Q: What does ωB97M-V//ωB97X-D3(BJ) give for gaseous Se(NH2)(NEt2) (name: amido(diethylamido)selenium)?
A: The Se 4p contribution to the orbital from which the electron is removed in vertical ionisation is 92 % and the root-mean-square orbital radius r_rms of the electron removed by vertical ionization is 1.5 Å.